DFT results

G0W0 from r2SCAN gives Na2As2SeS3 in P1 (start: r²SCAN) a min. Eg^dir (G0W0, r2SCAN start) of 2.72 eV and a direct QP gap minus fundamental QP gap (G_0W_0 from r2SCAN) of 0.04 eV.